Computed values

Q: What does RPBE give for interstitial C next to a vacancy of Os in OsAl (Pm-3m) (remark: not checked against measurements)?
A: The formation energy relative to that of C's most stable site (extreme Os-rich limit, where a native defect costs no energy) is 1.62 eV, the formation energy relative to that of C's most stable site (extreme Al-rich limit, where a native defect costs no energy) is 0.64 eV and the formation energy relative to that of C's most stable site (chemical potentials midway between their two extremes) is 1.13 eV.

Task: estimate the RPBE result for the C_Pt-derived rearranged defect in platinum silicide (Pnma) (remark: not checked against measurements; a lower pair with a displaced host atom isn't counted; the crystal distorts easily, so it may depend on the cell; a host atom left its site as it relaxed).
Answer: formation energy relative to that of C's most stable site (extreme Pt-rich limit, where a native defect costs no energy) 0.00 eV, formation energy relative to that of C's most stable site (extreme Si-rich limit, where a native defect costs no energy) 0.00 eV and formation energy relative to that of C's most stable site (chemical potentials midway between their two extremes) 0.00 eV